Calculated properties

Crystal, Case, Functional, Remark, Result
"a 6-atom Co cluster on bare cubic TaN(100), distorted", "lowest form found, unreacted with the surface", r2SCAN+rVV10, "this method missed its lab check; the slab's magnetism may be an artefact; a soft, vacancy-free slab, unlike the real crystal", binding energy per atom against isolated adatoms (positive if bound) 0.85 eV; energy to detach one atom as an isolated adatom 1.09 eV; binding energy per atom against free atoms (positive if bound) 3.72 eV; energy to split into adsorbed clusters of 4 and 2 atoms 1.47 eV; energy to split into adsorbed clusters of 3 and 3 atoms 1.34 eV
"a 3-atom Ta cluster on Ru(0001), with a quarter layer of O in hcp hollows (2×2)", "lowest form found, including any reaction with the surface", RPBE, "the same calculation in r2SCAN+rVV10 missed its lab check; it reacts with the surface, and a lower structure may well be missing", binding energy per atom against isolated adatoms (positive if bound) 1.16 eV; energy per atom relative to the bulk metal -1.78 eV; binding energy per atom against free atoms (positive if bound) 9.26 eV
"Al_3 on Si(111) terminated with 1 ML CH3, counted as one CH3 per top Si atom", "lowest total energy among the structures sampled, no cluster-surface reaction", rev-vdW-DF2, the same calculation in r2SCAN+rVV10 missed its lab check, binding energy per atom against isolated adatoms (positive if bound) 1.13 eV; energy to detach one atom as an isolated adatom 1.94 eV; energy per atom relative to the bulk metal 1.98 eV; binding energy per atom against free atoms (positive if bound) 1.37 eV
adsorbed Sb cluster of size n = 4 on an isolated MoS2 monolayer with a 1/16 fraction of S vacancies in its top S plane, "lowest total energy among the structures sampled, no cluster-surface reaction", r2SCAN+rVV10, this method missed its lab check; each separated part has a vacancy of its own, binding energy per atom against isolated adatoms (positive if bound) -0.63 eV; energy to detach one atom as an isolated adatom -0.08 eV; energy to split into adsorbed clusters of 2 and 2 atoms 0.82 eV
Ti_2 cluster on monolayer WS2, "lowest total energy among the structures sampled, no cluster-surface reaction", rev-vdW-DF2, the same calculation in r2SCAN+rVV10 missed its lab check; rests on an intact structure that is metastable against reacting with the surface, binding energy per atom against isolated adatoms (positive if bound) 0.76 eV; energy to detach one atom as an isolated adatom 1.53 eV; energy per atom relative to the bulk metal 2.46 eV; binding energy per atom against free atoms (positive if bound) 2.92 eV
zinc cluster (n = 6) on a bare TiN(111) substrate with an titanium-terminated surface, "lowest total energy among the structures sampled, no cluster-surface reaction", RPBE, "the same calculation in r2SCAN+rVV10 missed its lab check; a larger cell may hold a lower, longer shape; the slab's magnetism may be an artefact", binding energy per atom against isolated adatoms (positive if bound) 0.14 eV; energy to detach one atom as an isolated adatom 0.29 eV; energy per atom relative to the bulk metal -0.61 eV; binding energy per atom against free atoms (positive if bound) 1.35 eV; energy to split into adsorbed clusters of 4 and 2 atoms 0.44 eV; energy to split into adsorbed clusters of 3 and 3 atoms 0.39 eV
Ta6/Cu(100), "lowest total energy among the structures sampled, no cluster-surface reaction", RPBE, "the same calculation in r2SCAN+rVV10 missed its lab check; a larger cell may hold a lower, longer shape; rests on an intact structure that is metastable against reacting with the surface", binding energy per atom against isolated adatoms (positive if bound) 1.98 eV; energy to detach one atom as an isolated adatom 1.98 eV; energy per atom relative to the bulk metal 1.68 eV; binding energy per atom against free atoms (positive if bound) 5.79 eV; energy to split into adsorbed clusters of 4 and 2 atoms 2.14 eV; energy to split into adsorbed clusters of 3 and 3 atoms 2.41 eV
Cu_5 on the (101) surface of α-cristobalite SiO2 bearing 4.9 Cl atoms per nm², "lowest total energy among the structures sampled, no cluster-surface reaction", r2SCAN+rVV10, this method missed its lab check, binding energy per atom against isolated adatoms (positive if bound) 1.85 eV; energy per atom relative to the bulk metal 1.99 eV; binding energy per atom against free atoms (positive if bound) 2.15 eV; energy to split into adsorbed clusters of 3 and 2 atoms 2.14 eV
Bi 3-mer on monolayer hexagonal BN, "lowest total energy among the structures sampled, no cluster-surface reaction", rev-vdW-DF2, the same calculation in r2SCAN+rVV10 missed its lab check, binding energy per atom against isolated adatoms (positive if bound) 1.71 eV; energy to detach one atom as an isolated adatom 2.22 eV; binding energy per atom against free atoms (positive if bound) 1.89 eV
Ni_3 cluster on a 1T-HfS2 monolayer, "lowest total energy among the structures sampled, no cluster-surface reaction", rev-vdW-DF2, the same calculation in r2SCAN+rVV10 missed its lab check, binding energy per atom against isolated adatoms (positive if bound) -0.31 eV; energy to detach one atom as an isolated adatom -0.14 eV; energy per atom relative to the bulk metal 0.75 eV
"a 5-atom Al cluster on hydroxylated α-Al2O3(0001), with 15.3 bridging OH per nm²", "lowest form found, unreacted with the surface", PBEsol, the same calculation in r2SCAN+rVV10 missed its lab check; rests on an intact structure that is metastable against reacting with the surface, binding energy per atom against isolated adatoms (positive if bound) 1.23 eV; energy per atom relative to the bulk metal 1.27 eV; binding energy per atom against free atoms (positive if bound) 2.54 eV; energy to split into adsorbed clusters of 3 and 2 atoms 2.74 eV
"2-atom Ir nanocluster on the (0001) face of 4H-SiC, with one hydrogen atom bound to each outermost silicon atom", "energetically lowest form found, including reactive binding to the surface", HSE06+D3(BJ)//r2SCAN+rVV10, "the same calculation in r2SCAN+rVV10 missed its lab check; it reacts with the surface, and a lower structure may well be missing", binding energy per atom against isolated adatoms (positive if bound) 0.60 eV; binding energy per atom against free atoms (positive if bound) 5.20 eV
Ru3/W(110), "lowest total energy among the structures sampled, no cluster-surface reaction", PBEsol, the same calculation in r2SCAN+rVV10 missed its lab check, binding energy per atom against isolated adatoms (positive if bound) 0.05 eV; energy to detach one atom as an isolated adatom 0.22 eV; energy per atom relative to the bulk metal 0.18 eV; binding energy per atom against free atoms (positive if bound) 7.58 eV
Rh ad-cluster of 4 atoms on Rh(111), "lowest total energy among the structures sampled, no cluster-surface reaction", RPBE, the same calculation in r2SCAN+rVV10 missed its lab check; its magnetic state differs between methods, binding energy per atom against isolated adatoms (positive if bound) 0.53 eV; energy to detach one atom as an isolated adatom 0.75 eV; energy per atom relative to the bulk metal 0.81 eV; binding energy per atom against free atoms (positive if bound) 4.18 eV; energy to split into adsorbed clusters of 2 and 2 atoms 1.03 eV
"Rh_5/ZnO(10-10) (wurtzite, bare surface)", "lowest total energy among the structures sampled, no cluster-surface reaction", r2SCAN+rVV10, this method missed its lab check, binding energy per atom against isolated adatoms (positive if bound) 1.45 eV; energy to detach one atom as an isolated adatom 2.15 eV; energy per atom relative to the bulk metal 2.00 eV; binding energy per atom against free atoms (positive if bound) 3.79 eV
a 6-atom Cu cluster on bare monoclinic HfO2(-111), "lowest form found, unreacted with the surface", rev-vdW-DF2, the same calculation in r2SCAN+rVV10 missed its lab check, binding energy per atom against isolated adatoms (positive if bound) 1.24 eV; energy to detach one atom as an isolated adatom 1.88 eV; energy per atom relative to the bulk metal 1.09 eV; binding energy per atom against free atoms (positive if bound) 2.51 eV; energy to split into adsorbed clusters of 4 and 2 atoms 1.39 eV; energy to split into adsorbed clusters of 3 and 3 atoms 2.29 eV
a 2-atom Mn cluster on monolayer WSe2, "lowest form found, unreacted with the surface", rev-vdW-DF2, the same calculation in r2SCAN+rVV10 missed its lab check, binding energy per atom against isolated adatoms (positive if bound) 0.49 eV; energy to detach one atom as an isolated adatom 0.98 eV; binding energy per atom against free atoms (positive if bound) 0.94 eV
Cu_5 on clean RuAl(110), "lowest total energy among the structures sampled, no cluster-surface reaction", PBEsol, the same calculation in r2SCAN+rVV10 missed its lab check, binding energy per atom against isolated adatoms (positive if bound) 0.33 eV; energy to detach one atom as an isolated adatom 0.52 eV; energy per atom relative to the bulk metal 0.24 eV; binding energy per atom against free atoms (positive if bound) 3.84 eV; energy to split into adsorbed clusters of 3 and 2 atoms 0.78 eV
Ti_4 on clean GaN(10-10), "lowest total energy among the structures sampled, no cluster-surface reaction", HSE06+D3(BJ)//r2SCAN+rVV10, the same calculation in r2SCAN+rVV10 missed its lab check; a much lower form may have been missed; rests on an intact structure that is metastable against reacting with the surface; the flat form isn't level, binding energy per atom against isolated adatoms (positive if bound) 0.06 eV; binding energy per atom against free atoms (positive if bound) 4.21 eV; energy to split into adsorbed clusters of 2 and 2 atoms -0.88 eV